Computed values

DFT-r2SCAN run on LaPdAgIn (R3m, No. 160) finished: unscreened Drude plasma energy = 4.39 eV, minimum unscreened plasma energy over polarizations = 2.45 eV, position of the lowest plasmon resonance = 10.96 eV, plasmonic figure of merit −ε′/ε″ at 633 nm = 0.43, solar-weighted absorptance of an optically thick sample = 42 %, visible light transmittance of a 10 nm film = 43 %
r²SCAN+rVV10 shifted to the HSE06 gap run on RaPb₂O₂Te (P2₁/m, No. 11) finished: refractive index n_b at 589 nm = 2.74, refractive index at 589 nm normal to the bc plane = 2.96, index of refraction for c-polarized light (589 nm) = 3.16
DFT-HSE06 run on PbS₂ (lead disulfide) (Pa3̄, No. 205) finished: calculated E_g = 1.42 eV
DFT-r2SCAN run on Sr₃Ag₄Ga₄ (Immm, No. 71) finished: electronic density of states at the Fermi level N(E_F) = 0.48 per eV per atom
DFT-r2SCAN run on SrCaZnIn (F4̄3m, No. 216) finished: imaginary dielectric function ε_2 (interband only) at 0.5 eV = 41, imaginary dielectric function ε_2 (interband only) at 0.75 eV = 23, imaginary dielectric function ε_2 (interband only) at 1 eV = 14, imaginary dielectric function ε_2 (interband only) at 1.25 eV = 14, imaginary dielectric function ε_2 (interband only) at 1.5 eV = 15, imaginary dielectric function ε_2 (interband only) at 2 eV = 12
DFT-r2SCAN run on trigonal dititanium carbide (R3̄m, No. 166) finished: optical absorption per unit volume of a small spherical particle in water between 400 and 700 nm = 17 μm²/μm³, optical absorption per unit volume of a small spherical particle in water between 700 and 1350 nm = 6.0 μm²/μm³
r²SCAN+rVV10 run on RbGe₃P₃ (Pmc2₁, No. 26) finished: number of electrons in occupied 4p states per Rb atom = 6.0, VBM-referenced center of mass of the occupied Rb 4p partial DOS = -11.51 eV, number of electrons in occupied 4s states per Ge atom = 1.4, VBM-referenced center of mass of the occupied Ge 4s partial DOS = -8.31 eV, number of electrons in occupied 4p states per Ge atom = 2.5, number of electrons in occupied 3p states per P atom = 3.7
DFT-r2SCAN run on Ca₂MgPt₃Zn₄ (P4̄m2, No. 115) finished: real part of the dielectric function at 633 nm = -9.8, imaginary part of the dielectric constant at a wavelength of 633 nm = 17
DFT-r2SCAN run on Y3IrIn3Si2 (P-62m) finished: intraband plasma frequency = 2.86 eV, rms Fermi velocity ⟨v_F²⟩^(1/2) = 5.48 ×10⁵ m/s, product of electrical resistivity ρ and carrier mean free path λ = 33.8 ×10⁻¹⁶ Ω m², ħω_p,min = 2.72 eV, largest principal plasma frequency = 3.12 eV, ρλ along the most favorable axis = 24.6 ×10⁻¹⁶ Ω m²
DFT-r2SCAN run on YPd₃Zn₂ (P6₃/mmc, No. 194) finished: shortest Pd–Zn bond length = 2.56 Å, shortest Y–Pd bond length = 2.93 Å
r²SCAN shifted to the HSE06 gap run on CuZn2IrO6 (P21/c) finished: refractive index n_b at 589 nm = 2.94, index of refraction at 6° to the a-axis for a wavelength of 589 nm = 3.30, RI at 589 nm (close to the ab-plane normal) = 3.30
DFT-r2SCAN run on BaSrAuZn (F4̄3m, No. 216) finished: CIELAB lightness L* = 80, CIELAB a* = -4, b* (CIELAB color) = 12, CIELAB chroma C* = 13
r²SCAN+rVV10 shifted to the HSE06 gap run on Rb2NaEuBr6 (Fm-3m) finished: α_dir(589 nm) = 7.4 per μm, theoretical maximum power conversion efficiency of a 0.5 μm thick solar cell from direct absorption = 27.5 %
DFT-r2SCAN run on La₃Rh₄Sn₄ (I4̄3m, No. 217) finished: volume = 23.7 Å³ per atom
DFT-r2SCAN run on CdAsP (I2₁2₁2₁, No. 24) finished: shear modulus μ = 25.2 GPa, Young modulus = 64.2 GPa, Poisson's ratio (μ) = 0.28, D_calc = 5.06 g/cc, inverse volume compressibility = 46.0 GPa, universal elastic anisotropy (A_U) = 2.1
DFT-r2SCAN run on BaCuSn2 (Cmmm) finished: unscreened Drude plasma energy = 4.13 eV, minimum unscreened plasma energy over polarizations = 2.94 eV, position of the lowest plasmon resonance = 11.50 eV, solar-weighted absorptance of an optically thick sample = 44 %, visible light transmittance of a 10 nm film = 33 %, hyperbolic spectral bandwidth Δ(ħω) = 0.00 eV